Within r2SCAN+rVV10, a (010)-oriented Ni3RuN surface (C2/m) (d_slab = 11.8 Å) (remark: doubtful: it includes the strain energy of another functional's geometry) is found to have a surface energy σ of 2.85 J/m^2.